Computed values

compound & case & theory & remark & In 1s binding energy shift in the initial-state approximation, relative to the In mean in the pristine film [eV] & initial-state In 1s core-level binding energy shift relative to the same atom in the defect-free structure [eV] \\
\hline
non-crystalline In-Zn oxide of metal composition In:Zn = 5:1 & In atom (bonded to 4 O; to 5 O without the defect; 2.82 Å from the defect) at an O vacancy (charge 0; the missing O was bonded to 3 In; nearest metals In at 2.3 Å, In at 2.3 Å, In at 2.4 Å, In at 2.8 Å and In at 3.2 Å) & DFT (r2SCAN) & not checked against measurements; a learned potential made the glass; with the core hole its sign may differ & 0.69 & 0.26 \\
amorphous indium gallium zinc oxide with an atomic ratio of In:Ga:Zn = 3:1:1 & In atom (bonded to 6 O; 3.76 Å from the defect) (the higher in shift of 2 such) at an O vacancy holding two H (charge 0; as two H on metals; the missing O was bonded to 4 In; nearest metals In at 2.1 Å, In at 2.2 Å, In at 2.4 Å, In at 2.6 Å and In at 3.8 Å) & DFT (r2SCAN) & not checked against measurements; a learned potential made the glass; the structure isn't a minimum in HSE06; with the core hole its sign may differ & 0.21 & 0.16 \\
non-crystalline In-Zn oxide of metal composition In:Zn = 2:1 & In atom (bonded to 5 O; 3.42 Å from the defect) at interstitial H (charge -1; as H on metal; nearest metals In at 1.9 Å, In at 1.9 Å, In at 2.5 Å, In at 3.1 Å and In at 3.4 Å) & DFT (r2SCAN) & not checked against measurements; a learned potential made the glass; the structure isn't a minimum in HSE06; usually not the lowest form at this charge; includes a lasting rearrangement of the glass; without the cell's charged background, about 0.2 eV higher per unit of positive charge; with the core hole its sign may differ & -0.01 & -0.01 \\
amorphous In-Ga oxide (In:Ga = 1:5) & In atom (bonded to 4 O and 1 H; to 4 O without the defect; 1.92 Å from the defect) at an O vacancy with one H 2.8 Å away (charge -1; as H on metal; the missing O was bonded to 3 Ga; the metals nearest to the vacant site are Ga at 1.5 Å, Ga at 1.7 Å, Ga at 2.2 Å, Ga at 3.2 Å and Ga at 3.3 Å) & DFT (r2SCAN) & not checked against measurements; a learned potential made the glass; metals trap two of the electrons, and in HSE06 such forms are almost never as stable as charge +1; without the cell's charged background, about 0.2 eV higher per unit of positive charge; with the core hole its sign may differ & 0.19 & -0.02 \\
non-crystalline In$_{2}$O$_{3}$ & In atom (with a share of the trapped electrons; neighbours O at 2.11, 2.12, 2.15 and 2.35 Å; nearest metal In at 3.05 Å; 4.42 Å from the defect) at interstitial H (charge -1; as a hydroxyl; nearest metals In at 2.6 Å, In at 2.7 Å, In at 2.8 Å, In at 2.8 Å and In at 2.9 Å) & DFT (r2SCAN) & not checked against measurements; a learned potential made the glass; metals trap two of the electrons, and in HSE06 such forms are almost never as stable as charge +1; includes a lasting rearrangement of the glass; without the cell's charged background, about 0.2 eV higher per unit of positive charge; with the core hole its sign may differ & 0.49 & 0.66 \\
amorphous In-Ga-Zn oxide (In:Ga:Zn = 3:2:1) & In atom (bonded to 5 O; to 6 O without the defect; 2.19 Å from the defect) at an O vacancy with one H 2.8 Å away (charge -1; as H on metal; the missing O was bonded to 4 In; the metals nearest to the vacant site are In at 1.7 Å, In at 2.0 Å, In at 2.2 Å, In at 2.4 Å and Ga at 3.4 Å) & DFT (r2SCAN) & not checked against measurements; a learned potential made the glass; it may ionize in a larger cell; metals trap two of the electrons, and in HSE06 such forms are almost never as stable as charge +1; without the cell's charged background, about 0.2 eV higher per unit of positive charge; with the core hole its sign may differ & 0.00 & 0.40 \\
non-crystalline In-Ga oxide of metal composition In:Ga = 3:1 & In atom (bonded to 5 O; to 6 O without the defect; 2.59 Å from the defect) at an O vacancy holding one H (charge +1; as H on metal; the missing O was bonded to 4 In; nearest metals In at 2.2 Å, In at 2.4 Å, In at 2.6 Å, In at 2.7 Å and Ga at 2.9 Å) & DFT (r2SCAN) & not checked against measurements; a learned potential made the glass; without the cell's charged background, about 0.2 eV higher per unit of positive charge; with the core hole its sign may differ & 0.11 & 0.46 \\
amorphous InGaZnO4 of low density (4.75 g/cm³) & In atom (bonded to 6 O; 3.16 Å from the defect) at an O vacancy (charge +2; the missing O was bonded to 2 In and 1 Ga; nearest metals Ga at 2.1 Å, In at 2.3 Å, In at 3.2 Å, In at 3.2 Å and Zn at 4.0 Å) & DFT (r2SCAN) & not checked against measurements; a learned potential made the glass; includes a lasting rearrangement of the glass; without the cell's charged background, about 0.2 eV higher per unit of positive charge; with the core hole its sign may differ & -0.03 & -0.13 \\